Calculated properties

With B3LYP+SOC, we obtain for lead at the calcium position (12-fold site) in Ca2AsH (space group Cmcm) (1 out of 16) a calculated widest gap near the Fermi level of 2.153 eV and a calculated gap between filled and empty levels of 2.153 eV.
Calculations on the (010) facet of AlIn4P2As3 (space group Cm) (slab thickness = 8.4 Å) with PET-OMAD-S (machine-learned potential) yield a surface energy of 0.62 J/m2.
Calculations on the (110) facet of AlFe5Ti4 (space group P4/mmm) (slab thickness = 8.2 Å) with DFT-r2SCAN (remark: doubtful) yield a mean distance to the nearest neighbour of 2.506 Å, a distance between the film's outermost nuclei of 7.521 Å and a shortest distance between two atoms of 2.439 Å.
With r2SCAN+SOC, we obtain for a neutral carbon monovacancy (site 4 of 4) in NbZr6C7 (space group R-3m) (42-atom cell, μi = μi(pure element)) (remark: doubtful: it includes the strain energy of another functional's geometry) a formation energy of 1.16 eV.
Calculations on the (010) surface of CrGa2Sb2 (space group Ibam) (11.7 Å film) with DFT-PBEsol (remark: doubtful) yield a spin polarisation near the Fermi level of 45.59 %.
Calculations on Bi4Ni2Rb3Cs (space group Amm2) with PET-OMat-S+D3(BJ) (machine-learned potential) yield a shear modulus (Hill average) of 10.53 GPa, a Young's modulus (Hill average) of 26.16 GPa, a highest zone-centre vibration of the computed cell of 238.0 cm⁻¹, an energy of mixing from Cs2NiBi2 and Rb2NiBi2 in the Cmcm structure of -3.220 meV/atom, a Poisson's ratio (Hill average) of 0.242 and a longitudinal speed of sound in a polycrystal of 2.194 km/s.
Calculations on a neutral sulfur monovacancy (site 1 of 2) in Cd2SSe (space group I2_12_12_1) (32-atom simulation cell) with DD-RSH-CAM yield a calculated widest gap near the Fermi level of 2.319 eV and a calculated gap between filled and empty levels of 2.319 eV.
With DD-RSH-CAM, we obtain for copper at the gallium position in alpha-Ga2O3 (space group R-3c) (1 out of 16) a calculated gap between filled and empty levels of 5.230 eV, a net spin moment of the cell of 2 μB and a largest spin moment on one atom of 1.286 μB.
With r2SCAN+SOC, we obtain for the (110) facet of AlZr4 (space group I4/m) (slab thickness = 14.9 Å) a work function of 3.35 eV.
Calculations on the (010) facet of ZnTe (space group Pmmn) (slab thickness = 19.8 Å) with DFT-PBEsol yield a surface energy of 0.18 J/m2. In the lab, ZnTe (F-43m) shows a surface energy of 0.56 J/m² ((110) face, fracture energy, fracture experiments).
Calculations on Cu2SiSe4 (space group I-42m) with DFT-r2SCAN yield a density of states within about 0.4 eV of the Fermi level of 0.686 states/eV per atom.
Calculations on the (100) facet of Ni2Pt4CoFe (space group I4/mmm) (slab thickness = 9.5 Å) with DFT-r2SCAN yield a density of states within about 0.2 eV of the Fermi level of 0.896 states/eV per atom, a spin polarisation near the Fermi level of -60.34 % and a largest spin moment on one atom of 3.464 μB.
With r2SCAN+SOC, we obtain for a neutral W-on-Al antisite in W2Mo3AlN6 (space group P3m1) (48-atom cell, from the pure elements) a formation energy of 2.70 eV.
Calculations on InScLi2Te4 (space group Fdd2) with MS0 (remark: doubtful: it includes the strain energy of another functional's geometry) yield a formation energy of -0.88 eV/atom.
Calculations on a neutral V-on-Ti antisite (site 2 of 2) in ZrTi2VN4 (space group F222) (32-atom cell, from the pure elements) with DFT-r2SCAN (remark: doubtful: it includes the strain energy of another functional's geometry) yield a formation energy of 1.55 eV.
Calculations on Sc6Ge2PTe3 (space group C2/m) with DFT-HSE06 yield a density of states within about 0.4 eV of the Fermi level of 0.216 states/eV per atom.
With HSEsol, we obtain for Cd6S4SeTe (space group P3m1) a calculated widest gap near the Fermi level of 0.608 eV and a calculated gap between filled and empty levels of 0.608 eV.
With DFT-PBEsol, we obtain for a neutral silicon-on-copper antisite defect in CuIr2Sr2Si3 (space group Amm2) (32-atom cell, μi = μi(pure element)) a formation energy of -0.49 eV.
With rVV10, we obtain for a slab model of the (10-10) surface of Zn3AuPt2Y3 (with a thickness of about 13 Å) a density of states within about 0.2 eV of the Fermi level of 0.698 states/eV per atom.
Calculations on a neutral copper-on-phosphorus antisite defect in CuNpPO (space group P4/nmm) (32-atom cell, μi = μi(pure element)) with MACE-MPA-0 (machine-learned potential) yield a formation energy of 2.05 eV.
Calculations on a sheet of In8Te2Se3S3 (space group Cm) (2 layers) with r2SCAN+D3(BJ)-ATM (remark: doubtful) yield an ionization energy of 5.53 eV.
With rSCAN, we obtain for VW3Se8 (space group Pmm2) (remark: doubtful: a missing or small moment may come from starting with too little spin, or none) a density of states within about 0.4 eV of the Fermi level of 0.285 states/eV per atom.
With DFT-HSE06, we obtain for carbon at the phosphorus position in Al2PBi (space group I-42d) (1 out of 8) (remark: doubtful: it includes the strain energy of another functional's geometry) a substitution energy of 2.52 eV.
With DFT-PBEsol, we obtain for the (11-20) facet of Cd3MgSTe3 (space group R3m) (slab thickness = 11.2 Å) a surface energy of 0.27 J/m2.